Simulation summary

DFT-LDA run on hexagonal BaCo3Pb2 (#191) finished: average DOS within approximately ±0.4 eV of the Fermi level = 1.456 states/eV per atom
r2SCAN meta-GGA run on orthorhombic Sc3BiSeS (#47), 1 + 1 superlattice finished: average DOS within approximately ±0.4 eV of the Fermi level = 0.536 states/eV per atom
vdW-DF-cx run on cubic Rh2AlGa (#225), 1 + 1 superlattice finished: average DOS within approximately ±0.4 eV of the Fermi level = 0.406 states/eV per atom
rSCAN run on A15 Ta3Ge finished: average DOS within approximately ±0.4 eV of the Fermi level = 0.908 states/eV per atom
vdW-DF-C09 run on tetragonal HfZrSiGeSe8 (#82), 1 + 1 superlattice finished: average DOS within approximately ±0.4 eV of the Fermi level = 0.262 states/eV per atom
r²SCAN+SOC run on rhombohedral Ba2PtAu (#160) finished: average DOS within approximately ±0.4 eV of the Fermi level = 0.679 states/eV per atom
MS-B86bl run on monoclinic OsRuN4 (#10), 1 + 1 superlattice finished: average DOS within approximately ±0.4 eV of the Fermi level = 0.390 states/eV per atom
vdW-DF3-opt2 run on rhombohedral Pd6SnPb (#166), 2 + 2 superlattice (remark: doubtful: the k-mesh, or the interpolation on it, may be too coarse) finished: average DOS within approximately ±0.4 eV of the Fermi level = 0.452 states/eV per atom
r2SCAN meta-GGA run on Zr2Ta2Pt4SiGe3 (P1), 2 + 2 superlattice finished: average DOS within approximately ±0.4 eV of the Fermi level = 0.462 states/eV per atom
GGA-PBEsol run on Ta3Ni2 (I4/mmm) finished: average DOS within approximately ±0.4 eV of the Fermi level = 0.799 states/eV per atom
DFT-LDA run on Mo4IrRhCo2 (P4/mmm), 1 + 1 superlattice finished: average DOS within approximately ±0.4 eV of the Fermi level = 0.730 states/eV per atom
WC run on LaRuIrAsSi (P4mm), 1 + 1 superlattice finished: average DOS within approximately ±0.4 eV of the Fermi level = 0.495 states/eV per atom